- RhCuAl4 (I422): DFT (PBEsol) average volume per atom 14.9 A^3/atom
- WZrO4 (F222): DFT (PBEsol) average volume per atom 12.5 A^3/atom
- Ni5MnCo6Fe4 (Fmmm): DFT (PBE) average volume per atom 11.2 A^3/atom
- Zn2HgSe3 (Imm2): DFT (PBEsol) average volume per atom 24.4 A^3/atom